Simulation summary

Within PBEsol, a neutral P vacancy (site 7 of 8) in GaAlP2 [P3m1] (48-atom cell, from the pure elements) is found to have an E_f of 3.89 eV. A neutral H interstitial in CaCoOS [Cmc21] (32-atom cell, from the pure elements) was studied in r2SCAN, where its E_f equals 0.83 eV. The neutral point defect V_{Ag} (5-fold site) in tetragonal Sr2Ag3In4Sn [P-4m2] (30-atom cell, from the pure elements) was studied in HSE06 (remark: doubtful: it includes the strain energy of another functional's geometry), where its E_f equals 0.80 eV. Within HSE06, the neutral point defect Ga_{Ge} in tetragonal LaRh2GaGe [I4mm] (25-atom cell, from the pure elements) (remark: doubtful: it includes the strain energy of another functional's geometry) is found to have an E_f of 0.31 eV.